reaction AlH3* + CuCl* → AlH3Cl* + Cu* on Cu(111) by rev-vdW-DF2 (remark: a lower path, on which other bonds change too, may exist; further bonds break past the saddle) => Cu-Cl distance in the transition state (breaking bond) 3.25 Å, Al-Cl distance in the transition state (forming bond) 3.21 Å, magnitude of the transition state's imaginary frequency (rigid slab) 50 cm-1, net Bader charge on the adsorbate in the transition state -0.19 e, zero-point correction to the forward barrier -0.01 eV
the reaction AlCl2* + CuCl* → AlCl3* + Cu* on Al-terminated θ-CuAl2(001) by rev-vdW-DF2 => Cu-Cl distance in the transition state (breaking bond) 2.57 Å, Al-Cl distance in the transition state (forming bond) 2.50 Å, magnitude of the transition state's imaginary frequency (rigid slab) 31 cm-1, net Bader charge on the adsorbate in the transition state -1.88 e, zero-point correction to the forward barrier -0.01 eV